First-principles data

MACE-MPA-0 (machine-learned potential) gives Ga4AlIn3Sb8 [P3m1] a B_0 of 46 GPa.
rigid-ion Morse (force field) predicts that SnTiO4 [Pmmm] has a B_0 of 220 GPa.
MACE-MPA-0 (machine-learned potential) predicts that MgCdHf2Re4Fe4 [P1] has a B_0 of 169 GPa.
MACE-MPA-0 (machine-learned potential) predicts that MnAsPO6 [P312] has a B_0 of 144 GPa.
PET-OMat-S (machine-learned potential) predicts that In5GaAl2P8 [Amm2] has a B_0 of 66 GPa.
PET-MAD-S 1.6 (machine-learned potential) gives Si3Ge3N8 [R-3m] a B_0 of 280 GPa.
SevenNet-l3i5+D3(BJ) (machine-learned potential) predicts that MgCdZn2O4 [P3m1] has a B_0 of 120 GPa.
PBEsol predicts that MgZnHfSnO6 [R3] has a B_0 of 176 GPa.
PET-OMat-S (machine-learned potential) predicts that Pd6Si2Ge [P-6] has a B_0 of 165 GPa.
PET-OMat-S (machine-learned potential) gives Ag4WO4 [I4/mmm] a B_0 of 95 GPa.
LDA predicts that BaSrTiSnO6 [Pmm2] has a B_0 of 164 GPa.
PBEsol predicts that Pa3Sb4 [I-43d] has a B_0 of 100 GPa.